Simulation summary

Q: What does r2SCAN+rVV10 give for the band of the wag of GeH2 bonded to Ge (one mode per cell) at the reacting site after the step Ge2H6(g) → Ge2H5* + H* (at neighbouring atoms of two dimers in one row (bare Si and bare Si)) on clean Si(001)-2×1 (2.4 nm² cell) (remark: not checked against measurements; this method's intensities are noisy on Si and Ge, and weak ones by twofold or more; the product may have lower forms)?
A: The I_IR per cell (E ⊥ surface) is 22 km/mol.

Q: What does r2SCAN+rVV10 give for the band of the bend of OH bonded to Si (the 2nd highest in wavenumber of 3 such; one mode per cell) at the reacting site after the step Mo(CO)6 → Mo(CO)5* + CO on Q³ α-cristobalite SiO2(101) surface (4.9 SiOH nm⁻²) (supercell cross-section 1.6 nm²) (remark: not checked against measurements; the product may have lower forms)?
A: The I_IR per cell (E ⊥ surface) is 13 km/mol.